Computed values

Formula  Symmetry  System  Theory  Surface energy [J/m²]
(100)-oriented β-GaInO3 surface  -  6.4 Å slab  r2SCAN meta-GGA  0.56
(110)-oriented B2 AlPt surface  Pm-3m  19.7 Å slab  SevenNet-l3i5 (machine-learned potential)  0.84